Q: What does DFT (PBEsol) give for a (010) slab of Ni<sub>5</sub>Pt<sub>6</sub>Si in Cmmm, orthorhombic (11.5 Å film)?
A: The surface energy is 2.42 J/m^2.

Measurements on undoped As2Te3 (C2/m) find a band gap of 1.0 eV (298 K).
Task: estimate the TASK result for Y incorporated on the Te sublattice (3-fold site) in β-arsenic telluride (1 in 21).
Answer: computed widest DOS gap near the Fermi level E<sub>F</sub> 0.585 eV and computed occupied-unoccupied gap 0.000 eV